According to r2SCAN+rVV10, CoCdIn2 (P42/mnm) has a mass density of 8.42 g/cm^3, an energy above the lowest-energy combination of other phases of 26 meV/atom, an atomisation energy per atom of 2.89 eV atom⁻¹ and a D(EF) of 0.30 per eV per atom.
According to BEEF-vdW, MgPd3 (I4/mmm) has a mass density of 8.85 g/cm^3 and a D(EF) of 0.98 per eV per atom.
According to r2SCAN+rVV10, GeI3Br4 (Amm2) has a mass density of 4.11 g/cm^3, an atomisation energy per atom of 2.17 eV atom⁻¹ and a D(EF) of 0.06 per eV per atom.
According to r2SCAN+rVV10, La4Al3O10 (I4/mmm) has a mass density of 6.73 g/cm^3, an energy above the lowest-energy combination of other phases of 41 meV/atom, an atomisation energy per atom of 6.93 eV atom⁻¹ and a D(EF) of 0.14 per eV per atom.
According to r²SCAN, YZrN2 (R-3m) has a mass density of 6.58 g/cm^3, an energy above the lowest-energy combination of other phases of -8 meV/atom and a D(EF) of 0.23 per eV per atom.
According to r²SCAN, calcite-type gallium borate has a mass density of 4.96 g/cm^3, an energy above the lowest-energy combination of other phases of -29 meV/atom and an atomisation energy per atom of 5.82 eV atom⁻¹.
According to HSE06, Ca16N8IF7 (P-1) has a mass density of 3.13 g/cm^3 and an energy above the lowest-energy combination of other phases of 65 meV/atom.
At the r²SCAN level, La4Ir2Cl (R-3m) shows a mass density of 7.33 g/cm^3, an energy above the lowest-energy combination of other phases of 14 meV/atom, an atomisation energy per atom of 5.62 eV atom⁻¹ and a D(EF) of 0.60 per eV per atom.
According to r²SCAN, Sc3Te (Cmcm) has a mass density of 4.59 g/cm^3, an energy above the lowest-energy combination of other phases of 20 meV/atom, an atomisation energy per atom of 4.27 eV atom⁻¹ and a D(EF) of 0.73 per eV per atom.
According to optB86b-vdW, ScSbS3 (C2/m) has a mass density of 3.81 g/cm^3.
At the r²SCAN level, TlCu4Te3 (Pmmm) (non-spin-polarized) shows a mass density of 6.24 g/cm^3, an atomisation energy per atom of 3.13 eV atom⁻¹ and a D(EF) of 0.272 per eV per atom.
According to r2SCAN+rVV10, ordered AgIn0.5Ga0.5O2 (P-3m1) has a mass density of 7.32 g/cm^3, an energy above the lowest-energy combination of other phases of 48 meV/atom and an atomisation energy per atom of 4.25 eV atom⁻¹.
According to r²SCAN, CuInTeS (I212121) has a mass density of 5.50 g/cm^3, an energy above the lowest-energy combination of other phases of 49 meV/atom and an atomisation energy per atom of 3.33 eV atom⁻¹.
According to PBEsol, Pr2Ni3Ga (R-3m) has a mass density of 8.66 g/cm^3, an energy above the lowest-energy combination of other phases of 85 meV/atom and a D(EF) of 0.93 per eV per atom.
At the r2SCAN+rVV10 level, Hg8Cd3MnTe12 (P1) shows a mass density of 7.10 g/cm^3, an energy above the lowest-energy combination of other phases of 7 meV/atom and an atomisation energy per atom of 2.09 eV atom⁻¹.
According to r2SCAN+rVV10, AlGeO3 (P-31m) has a mass density of 4.24 g/cm^3, an energy above the lowest-energy combination of other phases of 34 meV/atom and an atomisation energy per atom of 5.78 eV atom⁻¹.
At the r²SCAN level, ThMn3Al2 (Cmmm) shows a mass density of 6.92 g/cm^3, an energy above the lowest-energy combination of other phases of -13 meV/atom, an atomisation energy per atom of 4.10 eV atom⁻¹ and a D(EF) of 0.76 per eV per atom.
At the r²SCAN level, Cu8CrSn3Se4S8 (Cm) shows a mass density of 5.05 g/cm^3, an energy above the lowest-energy combination of other phases of 61 meV/atom, an atomisation energy per atom of 3.66 eV atom⁻¹ and a D(EF) of 0.14 per eV per atom.
At the r²SCAN level, stannite Cu2MnGeTe4 shows a mass density of 5.70 g/cm^3, an energy above the lowest-energy combination of other phases of 22 meV/atom and an atomisation energy per atom of 3.22 eV atom⁻¹.
According to r²SCAN, CoTeO3 (Pnma) has a mass density of 6.50 g/cm^3, an energy above the lowest-energy combination of other phases of 82 meV/atom and an atomisation energy per atom of 4.19 eV atom⁻¹.
According to r²SCAN, TiMo8 (I4/mmm) has a mass density of 9.62 g/cm^3, an energy above the lowest-energy combination of other phases of -1 meV/atom, an atomisation energy per atom of 5.61 eV atom⁻¹ and a D(EF) of 0.49 per eV per atom.
According to r²SCAN, Si32C32O (Cm) (non-spin-polarized) has a mass density of 3.21 g/cm^3 and an atomisation energy per atom of 6.36 eV atom⁻¹.
According to r2SCANh, RbPrTe4 (P4/nbm) has a mass density of 5.42 g/cm^3 and an energy above the lowest-energy combination of other phases of -10 meV/atom.
At the r²SCAN level, palladium monogermanide (P4/nmm) shows a mass density of 9.46 g/cm^3, an energy above the lowest-energy combination of other phases of 68 meV/atom, an atomisation energy per atom of 4.34 eV atom⁻¹ and a D(EF) of 0.21 per eV per atom.
According to r²SCAN, Nb4Fe4Si7 (I4/mmm) has a mass density of 6.63 g/cm^3, an energy above the lowest-energy combination of other phases of -25 meV/atom, an atomisation energy per atom of 5.67 eV atom⁻¹ and a D(EF) of 0.50 per eV per atom.
At the r²SCAN level, KLiZnS2 (I-4m2) shows a mass density of 2.84 g/cm^3, an energy above the lowest-energy combination of other phases of -30 meV/atom and an atomisation energy per atom of 3.28 eV atom⁻¹.
At the r²SCAN level, LaCu2Si2 (I4/mmm) shows a mass density of 6.28 g/cm^3, an energy above the lowest-energy combination of other phases of -60 meV/atom, an atomisation energy per atom of 4.83 eV atom⁻¹ and a D(EF) of 0.28 per eV per atom.
At the r²SCAN level, CaNi2Ge (P63/mmc) shows a mass density of 5.49 g/cm^3, an energy above the lowest-energy combination of other phases of 1 meV/atom, an atomisation energy per atom of 4.27 eV atom⁻¹ and a D(EF) of 0.54 per eV per atom.
At the r2SCAN+rVV10 level, Mg3MoO6 (R3) shows a mass density of 4.25 g/cm^3, an energy above the lowest-energy combination of other phases of 30 meV/atom and an atomisation energy per atom of 5.54 eV atom⁻¹.
According to r2SCAN+rVV10, Ge4AsTe5 (Immm) has a mass density of 6.45 g/cm^3, an energy above the lowest-energy combination of other phases of 85 meV/atom, an atomisation energy per atom of 3.15 eV atom⁻¹ and a D(EF) of 0.32 per eV per atom.
According to PBEsol, NdGa (Cmcm) has a mass density of 7.04 g/cm^3, an energy above the lowest-energy combination of other phases of -13 meV/atom and a D(EF) of 0.92 per eV per atom.
Measurements on ZrW2 (Fd-3m) find a density of 14.31 g/cm³ (Cu2Mg type). At the r²SCAN level, ZrW2 (Fd-3m) shows a mass density of 13.76 g/cm^3, an energy above the lowest-energy combination of other phases of -134 meV/atom, an atomisation energy per atom of 7.35 eV atom⁻¹ and a D(EF) of 0.39 per eV per atom.